tetragonal intermetallic TaWAl6 (P4/mmm)
functional: DFT-LDA
average volume per atom: 14.9 Å3/atom

tetragonal Li3CuCl4 (lithium copper chloride) (I4/mmm)
functional: r²SCAN+rVV10
average volume per atom: 16.3 Å3/atom